hexagonal cadmium selenide, Sb_{Se} center by r2SCAN+rVV10 (remark: the spin is unsure) => number of singly occupied orbitals in the +3 charge state 0.0, number of singly occupied orbitals in the +1 charge state 2, number of singly occupied orbitals in the 0 charge state 1, number of singly occupied orbitals in the -1 charge state 0.0, Sb local moment for q = +1 (PAW sphere) 0.45 μB
zinc-blende gallium arsenide, Mo_{i} center by r2SCAN meta-GGA (remark: the spin is unsure; a lower state may be missing) => number of singly occupied orbitals in the +2 charge state 2, number of singly occupied orbitals in the +1 charge state 1, number of singly occupied orbitals in the 0 charge state 0.0, Mo local moment for q = +2 (PAW sphere) 1.42 μB, Mo local moment for q = +1 (PAW sphere) 0.73 μB